Calculated properties

Sc substituting for Al at the coincidence interface of Al3Sc(111) with Ru(0001), one antisite atom per 0.87 nm², matched at 3:13 surface cells, rotated by 16.1°, Ru strained by 2.7% and 2.7% by GGA-PBEsol (remark: the same calculation in r2SCAN missed its lab check; an idealized interface, with no sites tried inside the Ru; the conductor would break within itself first) → ΔW_sep per antisite (Rice–Wang, antisite on the Ru fracture surface, negative if embrittling) -0.50 eV
GaAs [No. 216], Se_As at the As core of the 90° Shockley partial dislocation, Burgers vector 1/6⟨112⟩, line along ⟨110⟩, glide plane (111), core structure: glide set, with the double-period reconstruction, one defect per 16.0 Å of line by r2SCAN meta-GGA (remark: this method missed its lab check in Si; includes the potential of a charged line, which depends on the cell) → defect–dislocation interaction energy, attraction counted as positive, Fermi energy 0.2 eV above the valence band edge -0.01 eV, defect–dislocation interaction energy, attraction counted as positive, Fermi energy 0.82 eV above the valence band edge 1.68 eV
amorphous Nb2O5, reaction Nb-O + H2S → Nb-SH + H-O of one molecule with one Nb-O bond, at one 3.39 Å bond picked for a low transition state, with the attacked Nb bonded to 5 O, and the leaving O to 2 Nb at angles of 113° and 134° to the bond by transition-state theory on r2SCAN+rVV10 (remark: not checked against measurements; a learned potential made the glass; other bonds change too; rough, as the saddle's unstable mode wasn't resolved; the attacked bond doesn't fully break; a higher saddle may lie on the way; no tunnelling or back reaction) → base-10 logarithm of the ZPE-inclusive rate prefactor in s⁻¹ at 25 °C 13.7, base-10 logarithm of the ZPE-inclusive rate prefactor in s⁻¹ at 400 °C 13.2, base-10 logarithm of the ZPE-inclusive rate prefactor in s⁻¹ at 900 °C 13.0
CH3OH on Ru(10-15) with 1.2 dmpd nm⁻² preadsorbed, 1.69 nm² cell, dmpd: 2,4-dimethylpentadienyl by rev-vdW-DF2 → smallest bond length between O of the adsorbate and Ru of the surface 2.24 Å, d(C–H) in the adsorbate 1.10 Å, d(C–O) in the adsorbate 1.45 Å, d(O–H) in the adsorbate 1.00 Å
one Ga adatom on Si(111):F (one F on each surface Si) by r2SCAN+rVV10 (remark: this method missed its lab check on metal adatoms; may depend on the cell and k-mesh; an idealized termination) → E_ads (vs. isolated atom, negative = bound) -1.492 eV
layered hexagonal ZnO co-doped with 16.7 cat% Na and 16.7 cat% In, held flat, zero pressure, one Zn32Na8In8O48 SQS by r2SCAN+rVV10 → cell volume normalised by the number of cation sites 24.26 Å^3, ratio of the c to the a lattice parameter 1.263
amorphous gallium-zinc oxide (1:5 Ga:Zn), O vacancy (charge +1) by HSE06 on r2SCAN geometries (remark: not checked against measurements; a learned potential made the glass; such forms are almost never the stable ones; some sites may ionize in a larger cell; some sites aren't minima in HSE06; some sites have a separate and much higher structure than the next lower charge's) → standard deviation σ of the entire electron paramagnetic resonance spectrum due to indium, gallium and hydrogen hyperfine splittings, mean of 31 sites 32.4 mT, square root of the second central moment of the full In, Ga and H EPR hyperfine pattern, minimum over 31 sites 0.2 mT, rms width of the whole ESR spectrum from In, Ga and H hyperfine splittings (largest of 31 sites) 84.4 mT, 1σ spread over 31 sites in the rms width of the full EPR spectrum due to In, Ga and H hyperfine splittings 31.8 mT
the reaction Si(CH3)2(OC(CF3)(CHC(CF3)(O)))* → hfac* + Si(CH3)2* on Cu(111), hfac: hexafluoroacetylacetonate by rev-vdW-DF2 → transition-state Si–O bond length for the bond being broken 2.68 Å, absolute value of the transition-state imaginary frequency, frozen slab 73 cm⁻¹, transition-state net Bader charge of the adsorbate -0.47 e, zero-point energy correction to the forward activation energy 0.00 eV
ZrB2 [No. 191], carbon trapped by the zirconium vacancy by r2SCAN meta-GGA (remark: not checked against measurements) → log₁₀ cv for 50% C trapping at 100 °C (cv in vacancies per host atom) -16.1, log₁₀ cv for 50% C trapping at 400 °C (cv in vacancies per host atom) -9.6, log₁₀ cv for 50% C trapping at 800 °C (cv in vacancies per host atom) -6.7
insertion SiBr4(g) + SiHCl(g) → SiHBrClSiBr3(g) by ωB97X-D3(BJ) → S(TS) − S(separated reactants) at 298 K and 1 bar on the singlet spin surface -157.3 J/(mol K), ΔE_ZPE (singlet TS minus separated reactants) 4.6 kJ mol⁻¹
OH⁻-mediated Ti–O bond cleavage in the Ti(OSiH3)2(OH)-OSiH3 cluster model of titanium silicate in aqueous solution, 3 additional explicit water molecules, 1 M etchant, hydrolysis by r2SCAN-D4/SMD//B3LYP-D4 (remark: this method missed its lab check; the metal has fewer neighbors than in many solids, so may react far more easily than its film; the metal may hold too few waters; ωB97M-V's barriers on metals are below measured ones; forms with a further bridge, which can be much lower, were left out) → overall free-energy barrier ΔG‡ (25 °C, largest climb from the reactants or any earlier minimum) 28.5 kJ mol⁻¹, log10 of the pseudo-first-order Eyring rate constant per bond in s⁻¹ at 25 °C and 1 mol/L etchant 7.8
HfO2 [Pca21], Si on Hf's site next to Ti on Hf's site, charge -3, spin 3/2, about C1 symmetry, nucleus: Ti with 7 O at 2.19 to 2.40 Å, part of the defect and with the most spin by DD-PBE0 on HSE06 geometries (remark: not checked against measurements; a state with opposed spins is lower; the ground state is unsure; the electron may be partly the host's own) → ⁴⁷Ti quadrupolar coupling constant -25.0 MHz